First-principles data

## VSn2Se6 (space group C2/m), +1% uniaxial strain along [010]
MS-PBEl results
electronic density of states near the Fermi level (within about 0.2 eV): 0.291 states/eV per atom
spin polarization ratio near the Fermi energy: 66.48 %
largest local magnetic moment (spin contribution): 1.470 μ_B

## ZnRhH6 (space group R-3)
HSE06 results
calculated E_gap: 0.00 eV

## Sr2PdH4 (space group I4/mmm)
SOGGA11 results
calculated E_gap: 0.75 eV

## CuInOTe (space group P4/nmm)
MACE-MPA-0 (machine-learned potential) results
formation enthalpy: -0.67 eV atom⁻¹

## MgIr2Al2 (space group Pmmn)
PET-MAD-S 1.6 (machine-learned potential) results
remark: without LO-TO splitting
highest optical phonon frequency at Γ: 360 cm⁻¹

## IrAgS4 (space group P2/m)
vdW-DF-cx results
remark: doubtful: the gap is so narrow that the bands may be crossed or inverted
calculated E_gap: 0.05 eV

## ordered W0.5Mo0.5SSe (space group P3m1)
rev-vdW-DF2 results
cell volume per atom: 19.1 Å³ per atom

## BCo2 (space group I4/mcm)
revTPSS results
calculated E_gap: 0.00 eV
experiment: band gap 0 eV (a metal, no gap)

## HfO4V (space group P4/nmm)
LAK results
calculated E_gap: 0.00 eV

## AlCoFeGaHf2Ni2 (space group Pmm2)
GGA-PBEsol results
net spin moment: 0.06 μB/atom

## Cl5GaNa4 (space group C2/m), +2% isotropic strain within the (001) plane
AK13 results
calculated E_gap: 5.09 eV

## PbSi3 (space group P3m1)
r²SCAN results
cell volume per atom: 24.4 Å³ per atom

## Ca2O6PbTa (space group R3)
GGA-PBEsol results
unit-cell edge length a: 5.697 Å
unit-cell parameter c: 14.82 Å
density ρ: 6.747 g/cm^3
⟨d_NN⟩: 2.081 Å

## C8H26Al2N4 (space group P-1), +2% isotropic strain within the (001) plane
rVV10 results
elastic strain energy: 0.343 meV per atom
average in-plane stress (σ_xx + σ_yy)/2 (tensile > 0): 0.384 GPa

## MoPd (space group R-3m)
WC results
electronic density of states near the Fermi level (within about 0.2 eV): 1.061 states/eV per atom
mean Fermi speed: 5.281 10⁵ m/s

## BiCl6V (space group R-3)
GGA-PBEsol results
cell volume per atom: 24.1 Å³ per atom

## 15R-CSi, uniaxial [1-100] strain of -0.8%
HSE06 results
calculated direct band gap: 4.301 eV
experiment: unstrained CSi (3C, F-43m): smallest direct gap 6.0 eV (298 K)

## Ga6O12SSr4 (space group I-43m)
GGA-PBEsol results
formation enthalpy: -2.27 eV atom⁻¹

## CSi4 (space group Imm2), +4.5% isotropic strain within the (001) plane
r²SCAN results
cell volume per atom: 16.4 Å³ per atom

## Ga6AsP5 (space group R3)
GGA-PBEsol results
formation enthalpy: -0.38 eV atom⁻¹

## AlAuSc (space group P-62c), -1.6% isotropic strain within the (10-10) plane
GGA-PBEsol results
electronic density of states near the Fermi level (within about 0.4 eV): 0.428 states/eV per atom
average in-plane stress (σ_xx + σ_yy)/2 (tensile > 0): -2.977 GPa

## Ag7AuGa2Sb (space group Cm)
HSE06 results
electronic density of states near the Fermi level (within about 0.4 eV): 0.261 states/eV per atom

## AsCsSb2Zn4 (space group P4/mmm)
GGA-PBEsol results
electronic density of states near the Fermi level (within about 0.2 eV): 0.146 states/eV per atom
Hill shear modulus: 13.17 GPa
VRH-averaged elastic modulus E: 34.56 GPa
C11: 52.52 GPa
C12: 28.35 GPa
C13: 21.48 GPa

## HfSnS3Se (space group Cm), -2.4% uniaxial strain along [010], other dimensions held
v2-sregTM results
electronic density of states near the Fermi level (within about 0.2 eV): 0.092 states/eV per atom

## ordered Mo0.5W0.5S1.75Te0.25 (space group P3m1)
HSE06+D3 results
unit-cell edge length a: 3.179 Å
unit-cell parameter c: 25.48 Å
density ρ: 6.789 g/cm^3
⟨d_NN⟩: 2.416 Å
smallest first-neighbour distance of molybdenum: 2.374 Å
longest Mo–X distance (X = first-shell neighbor): 2.670 Å

## BeSe2Te2Zn3 (space group Pmm2)
revM11 results
calculated E_gap: 6.89 eV

## Mo2Ta2S5Te3 (space group P3m1)
HSE06 results
remark: doubtful: it includes the strain energy of another functional's geometry
formation enthalpy: -0.77 eV atom⁻¹

## Li3MoO3Br3 (space group R3)
PET-OMAD-S (machine-learned potential) results
cell volume per atom: 17.0 Å³ per atom

## CoFeSi (space group Pnma), at a pressure of 7.5 GPa
r²SCAN results
remark: doubtful
cell volume per atom: 10.6 Å³ per atom

## Sr3Lu2O5Te (space group P4/mmm)
GGA-PBEsol results
Hill shear modulus: 35.76 GPa
VRH-averaged elastic modulus E: 93.79 GPa
C11: 151.1 GPa
C12: 103.0 GPa
C13: 43.39 GPa

## AsSeBr (space group P63mc)
r²SCAN+D4 results
CBM effective mass: 0.43 m0

## MoS4Ti (space group P-6m2), (0001) biaxial strain, ε_∥ = +2%, ε_⊥ = 0
r²SCAN results
calculated E_gap: 0.00 eV